Calculations on a Ga atom (bonded to 4 O at 1.82 to 1.88 Å) in amorphous In-Ga-Zn oxide (In:Ga:Zn = 3:1:2) (defect-free, quenched sample 7) with r2SCAN (remark: such values missed their lab check; a learned potential made the glass; the sign means little, as η is near 1) yield a ⁷¹Ga NMR quadrupolar coupling parameter C_Q of -12.6 MHz and an electric-field-gradient (EFG) asymmetry η of 0.92.

With LAK on r2SCAN geometries, we obtain for a Ga atom (bonded to 4 O; 3.48 Å from the defect) at interstitial H (charge -1; as H on metal; nearest metals Ga at 1.7 Å, In at 2.0 Å, Ga at 3.3 Å, In at 3.3 Å and In at 3.4 Å) in amorphous In-Ga oxide (In:Ga = 1:1) (remark: such values missed their lab check; a learned potential made the glass; usually not the lowest form at this charge) a ⁷¹Ga NMR quadrupolar coupling parameter C_Q of 20.7 MHz.

Calculations on a Ga atom (bonded to 5 O; to 4 O without the defect; 2.42 Å from the defect) at interstitial H (charge -1; as a hydroxyl; nearest metals Ga at 2.4 Å, Ga at 2.4 Å, Ga at 2.5 Å, Ga at 2.8 Å and Ga at 3.2 Å) in am-Ga2O3 with HSE06 on r2SCAN geometries (remark: such values missed their lab check; a learned potential made the glass; metals trap two of the electrons, and in HSE06 such forms are almost never as stable as charge +1; includes a lasting rearrangement of the glass) yield a ⁷¹Ga NMR quadrupolar coupling parameter C_Q of 23.0 MHz.

With r2SCAN with semicore states, we obtain for a Ga atom (bonded to 4 O at 1.83 to 1.87 Å) (the lower in coupling of 2 such) in amorphous mixed oxide of indium, gallium and zinc in the atomic proportions 1:3:2 (defect-free, melt-quenched sample 5) (remark: such values missed their lab check; a learned potential made the glass) a ⁷¹Ga NMR quadrupolar coupling parameter C_Q of 12.0 MHz.

With r2SCAN with semicore states, we obtain for a Ga atom (bonded to 4 O at 1.82 to 1.85 Å) in amorphous mixed oxide of indium, gallium and zinc in the atomic proportions 1:2:1 (defect-free, melt-quenched sample 3) (remark: such values missed their lab check; a learned potential made the glass) a ⁷¹Ga NMR quadrupolar coupling parameter C_Q of -13.0 MHz.

With r2SCAN, we obtain for a Ga atom (bonded to 4 O; 3.83 Å from the defect) at an O vacancy (charge +2; the missing O was bonded to 3 Ga; nearest metals Ga at 2.2 Å, Ga at 2.2 Å, Ga at 2.8 Å, Ga at 3.3 Å and Zn at 3.4 Å) in amorphous ternary oxide containing gallium and zinc in a mole ratio of 2 to 1 (remark: such values missed their lab check; a learned potential made the glass; includes a lasting rearrangement of the glass) a ⁷¹Ga NMR quadrupolar coupling parameter C_Q of -10.4 MHz and an electric-field-gradient (EFG) asymmetry η of 0.78.

With r2SCAN, we obtain for a Ga atom (bonded to 5 O; 2.67 Å from the defect) at interstitial H (charge -1; as H on metal; nearest metals Zn at 1.7 Å, Zn at 1.9 Å, Zn at 2.1 Å, Ga at 2.7 Å and Zn at 2.7 Å) in InGaZnO4 (amorphous, low density, 5.53 g/cm³) (remark: such values missed their lab check; a learned potential made the glass; usually not the lowest form at this charge) a ⁷¹Ga NMR quadrupolar coupling parameter C_Q of -7.8 MHz and an electric-field-gradient (EFG) asymmetry η of 0.83.

With LAK on r2SCAN geometries, we obtain for a Ga atom (bonded to 4 O; 3.85 Å from the defect) (the higher in coupling of 2 such) at interstitial H (charge +1; as a hydroxyl; nearest metals Ga at 2.5 Å, Ga at 2.5 Å, Zn at 2.6 Å, Zn at 2.9 Å and Ga at 3.1 Å) in amorphous ternary oxide containing gallium and zinc in a mole ratio of 5 to 1 (remark: such values missed their lab check; a learned potential made the glass) a ⁷¹Ga NMR quadrupolar coupling parameter C_Q of 18.3 MHz.

Calculations on a Ga atom (bonded to 5 O; 2.78 Å from the defect) at interstitial H (charge +1; as a hydroxyl; nearest metals Ga at 2.4 Å, Ga at 2.4 Å, Ga at 2.7 Å, Ga at 2.8 Å and Ga at 3.0 Å) in amorphous ternary oxide containing indium and gallium in a mole ratio of 1 to 2 with LAK on r2SCAN geometries (remark: such values missed their lab check; a learned potential made the glass; includes a lasting rearrangement of the glass) yield a ⁷¹Ga NMR quadrupolar coupling parameter C_Q of 22.2 MHz.

Calculations on a Ga atom (bonded to 4 O; 3.41 Å from the defect) at an O vacancy (charge 0; the missing O was bonded to 1 In and 2 Ga; nearest metals Ga at 1.3 Å, Ga at 1.7 Å, In at 2.5 Å, Ga at 3.1 Å and Ga at 3.4 Å) in amorphous mixed oxide of indium, gallium and zinc in the atomic proportions 1:4:1 with HSE06 on r2SCAN geometries (remark: such values missed their lab check; a learned potential made the glass) yield a ⁷¹Ga NMR quadrupolar coupling parameter C_Q of 15.7 MHz.

With LAK on r2SCAN geometries, we obtain for a Ga atom (bonded to 4 O at 1.83 to 1.89 Å) in amorphous mixed oxide of indium, gallium and zinc in the atomic proportions 3:2:1 (defect-free, melt-quenched sample 2) (remark: such values missed their lab check; a learned potential made the glass) a ⁷¹Ga NMR quadrupolar coupling parameter C_Q of 9.2 MHz.

Calculations on a Ga atom (bonded to 4 O; to 5 O without the defect; 2.23 Å from the defect) at an O vacancy holding two H (charge +2; as one H on metal and a hydroxyl; the missing O was bonded to 2 In and 2 Ga; nearest metals Ga at 2.0 Å, In at 2.2 Å, Ga at 2.2 Å, In at 2.7 Å and Ga at 3.4 Å) in amorphous ternary oxide containing indium and gallium in a mole ratio of 3 to 1 with HSE06 on r2SCAN geometries (remark: such values missed their lab check; a learned potential made the glass) yield a ⁷¹Ga NMR quadrupolar coupling parameter C_Q of 37.2 MHz.